{"formula": "clean Cu(111) compared with amorphous HfO2 with an OH density of 6.7 nm⁻²", "case": "initial uptake of (cyclopentadienyl)tris(dimethylamido)hafnium after the inhibitor butanethiol (100 Pa; a full layer wherever it stays), precursor pressure of 10 Pa", "xc": "transition-state theory on optB88-vdW//r2SCAN+rVV10 (no better than guessing on published processes)", "remark": "r2SCAN+rVV10 missed its lab check on sticking probabilities; first steps on ideal surfaces, not a film's selectivity; one patch of a glass that a learned potential made; this approach missed its lab check on selectivity; uptake on Cu(111) is rough; uptake on HfO2 may be too low", "log10 of the Cu(111)/HfO2 uptake rate ratio at 150 °C": -17.6, "log10 of the Cu(111)/HfO2 uptake rate ratio at 250 °C": -14.6}